L12 AgAu3 in Pm-3m by r2SCAN => V/N 17.4 Å³ per atom
YCuGa6 in P4/mmm by r2SCAN => V/N 17.8 Å³ per atom